First-principles data

| Compound | Symmetry | Case | Method | Remark | Volume [A^3/atom] |
|---|---|---|---|---|---|
| Sr3Y2MoO9 | P-3m1 | - | PET-OMat-S (machine-learned potential) | - | 15.2 |
| Sc4InSeS2 | P2/m | - | r²SCAN+rVV10 | - | 19.8 |
| Cr6FeCoB4 | Amm2 | +1.6% (001) biaxial strain | PET-OMat-S (machine-learned potential) | - | 9.4 |
| HfCo2Ga | P4/mmm | - | PBEsol | - | 13.2 |
| Au2SnSb2 | R-3m | -1.5% (0001) biaxial strain | LDA | - | 22.8 |
| SrLaFeSnO6 | Pc | - | CAM-B3LYP | not the ground state | 12.8 |
| Y2MnZrS6 | R3 | -1.6% (10-10) biaxial strain | PBEsol | - | 21.7 |
| Pb3GeSe4 | Pm | ordered variant in P1 | r²SCAN+rVV10 | - | 29.9 |